Calculated properties

Calculations on Sr₂NH (R3̄m, rhombohedral) with PET-MAD-S 1.6 (machine-learned potential) yield a formation energy of -0.78 eV per atom.